| formula | symmetry | system | method | surface energy [J/m2] |
|---|---|---|---|---|
| Pt₃Zn₂ intermetallic | R3̄m, No. 166 | (101̄1) slab, 9.7 Å thin film | PBEsol | 1.88 |